{"compound": "O5RbSr2Ta(1 0 0)", "space_group": "Immm", "system": "8.0 Å thin film", "method": "HSE12s", "theoretical minimum vertical band gap [eV]": 3.737}
{"compound": "LiZrNiIn", "space_group": "F-43m", "system": "Cu substituting for Ni, 1 in 8", "method": "GGA-PBEsol", "remark": "doubtful", "net spin magnetisation per cell [μ_B]": 0.204, "maximum site-projected spin moment [μ_B]": 0.019}
{"compound": "Cu4RhZn5(1 0 1)", "space_group": "P4/mmm", "system": "5.8 Å thin film", "method": "HSEsol", "density of states within about 0.2 eV of the Fermi energy [states/eV per atom]": 0.248}
{"compound": "As2LiO7Sc", "space_group": "C2", "system": "N substituting for O (site 1 of 4), substitution level 1/21", "method": "r²SCAN+D3(BJ)-ATM", "net spin magnetisation per cell [μ_B]": 1, "maximum site-projected spin moment [μ_B]": 0.659}
{"compound": "hexagonal B2Nb", "system": "Re substituting for Nb, substitution level 1/8", "method": "MS0", "density of states within about 0.4 eV of the Fermi energy [states/eV per atom]": 0.334}
{"compound": "BaPZn", "space_group": "C2/m", "method": "r²SCAN", "average volume per atom [Å3/atom]": 27.7}
{"compound": "TeZn(0 1 0)", "space_group": "Pmmn", "system": "6.6 Å thin film", "method": "HSE", "theoretical band-gap energy [eV]": 2.43, "observed": "bulk TeZn (sphalerite, F-43m): band gap 2.25 eV (at Γ)"}
{"compound": "Bi2Rh2Y", "space_group": "Pmmn", "method": "revTPSS", "density of states within about 0.4 eV of the Fermi energy [states/eV per atom]": 0.586}